HSE06 run on polar orthorhombic HfO₂ in Pca2₁, #29, Ta_Hf-Sc_Hf complex, charge -1, spin 1/2, about C1 symmetry, nucleus: Sc with 7 O at 2.12 to 2.34 Å, part of the defect, 3.67 Å from the atom with the most spin (remark: transition-metal guests' couplings missed their lab check; the electron may be partly the host's own) finished: scandium-45 isotropic hyperfine constant = 0.39 MHz, ⁴⁵Sc dipolar hyperfine coupling constant T (A_∥ = a_iso + 2T) = 0.41 MHz
HSE06 run on monoclinic ZrO₂ in P2₁/c, #14, Sc_Zr-Cl_O complex, charge +1, spin 1/2, on the O site with 3 Zr at a mean 2.09 Å, about C1 symmetry, nucleus: Sc with 6 O at 2.01 to 2.30 Å and 1 Cl at 2.41 Å, part of the defect, 2.3 Å from the atom with the most spin (remark: transition-metal guests' couplings missed their lab check; this charge is never the stable one) finished: scandium-45 isotropic hyperfine constant = -8.24 MHz, ⁴⁵Sc dipolar hyperfine coupling constant T (A_∥ = a_iso + 2T) = 0.54 MHz
r2SCAN on HSE06 geometries run on wurtzite AlN in P6₃mc, #186, Nᵢ-Sc_Al complex, charge 0, spin 1/2, about Cs symmetry, nucleus: Sc with 6 N at 2.03 to 2.78 Å, part of the defect, 2.08 Å from the atom with the most spin (remark: transition-metal guests' couplings missed their lab check) finished: scandium-45 isotropic hyperfine constant = -15.6 MHz, ⁴⁵Sc dipolar hyperfine coupling constant T (A_∥ = a_iso + 2T) = 0.72 MHz